Al3Ir2Y [P6/mmm, no. 191]; r2SCAN; EFG Vzz (Ir): 12.0 ×10²¹ V/m²; electric field gradient asymmetry η at the iridium nucleus: 0.00; magnitude of the Ir quadrupole coupling constant: 236 MHz; highest ν_NQR(Ir): 118 MHz
Ca2LaMg2In2 [R-3m]; r2SCAN; EFG Vzz (Ca): -0.55 ×10²¹ V/m²; electric field gradient asymmetry η at the calcium nucleus: 0.00; magnitude of the Ca quadrupole coupling constant: 0.541 MHz; highest ν_NQR(Ca): 0.116 MHz; EFG Vzz (La): -0.74 ×10²¹ V/m²; electric field gradient asymmetry η at the lanthanum nucleus: 0.00
GaPtIrTi [I-4m2, no. 119]; r2SCAN; EFG Vzz (Ir): -4.30 ×10²¹ V/m²; electric field gradient asymmetry η at the iridium nucleus: 0.00
IrNiSrB2 [I-4m2, no. 119]; r2SCAN; EFG Vzz (Ir): 19.2 ×10²¹ V/m²; electric field gradient asymmetry η at the iridium nucleus: 0.00; magnitude of the Ir quadrupole coupling constant: 380 MHz; highest ν_NQR(Ir): 190 MHz
OsY2Ba3O9 [P-3m1, no. 164]; r2SCAN; EFG Vzz (Os): -2.03 ×10²¹ V/m²; electric field gradient asymmetry η at the osmium nucleus: 0.00; magnitude of the Os quadrupole coupling constant: 42.2 MHz; highest ν_NQR(Os): 21.1 MHz
GaAuAg4 [Amm2, no. 38]; r2SCAN; EFG Vzz (Au): -4.42 ×10²¹ V/m²; electric field gradient asymmetry η at the gold nucleus: 0.16; magnitude of the Au quadrupole coupling constant: 58.5 MHz; highest ν_NQR(Au): 29.4 MHz
BiPtCa [Pnma, no. 62]; r2SCAN; EFG Vzz (Pt): 8.04 ×10²¹ V/m²; electric field gradient asymmetry η at the platinum nucleus: 0.22
AlAuTm [Pnma, no. 62]; r2SCAN; EFG Vzz (Au): 11.6 ×10²¹ V/m²; electric field gradient asymmetry η at the gold nucleus: 0.75; magnitude of the Au quadrupole coupling constant: 154 MHz; highest ν_NQR(Au): 83.7 MHz
RhOsEuB2 [F222, no. 22]; r2SCAN; EFG Vzz (Os): 34.3 ×10²¹ V/m²; electric field gradient asymmetry η at the osmium nucleus: 0.15; magnitude of the Os quadrupole coupling constant: 713 MHz; highest ν_NQR(Os): 358 MHz
Ni3CuCs2F12 [R-3m, no. 166]; r2SCAN+U; EFG Vzz (Cs): -0.01 ×10²¹ V/m²
ZnCdHgF6 [P-31c, no. 163]; r2SCAN; EFG Vzz (Hg): 12.7 ×10²¹ V/m²; electric field gradient asymmetry η at the mercury nucleus: 0.00; magnitude of the Hg quadrupole coupling constant: 119 MHz; highest ν_NQR(Hg): 59.3 MHz
BaSrCa2Au [P4/mmm]; r2SCAN; EFG Vzz (Au): 20.3 ×10²¹ V/m²; electric field gradient asymmetry η at the gold nucleus: 0.00; magnitude of the Au quadrupole coupling constant: 268 MHz; highest ν_NQR(Au): 134 MHz
PtPd2Mg6 [P-3m1, no. 164]; r2SCAN; EFG Vzz (Pt): 1.95 ×10²¹ V/m²; electric field gradient asymmetry η at the platinum nucleus: 0.00
PtHfLa [P4/nmm, no. 129]; r2SCAN; EFG Vzz (La): -2.30 ×10²¹ V/m²; magnitude of the La quadrupole coupling constant: 11.5 MHz; highest ν_NQR(La): 2.46 MHz; EFG Vzz (Hf): 14.0 ×10²¹ V/m²
Cs2IrF7 [C2/c]; r2SCAN; EFG Vzz (Ir): -70.7 ×10²¹ V/m²; electric field gradient asymmetry η at the iridium nucleus: 0.10
AuPd5Sc4 [C2/m, no. 12]; r2SCAN; EFG Vzz (Au): 23.0 ×10²¹ V/m²; electric field gradient asymmetry η at the gold nucleus: 0.96; magnitude of the Au quadrupole coupling constant: 304 MHz; highest ν_NQR(Au): 174 MHz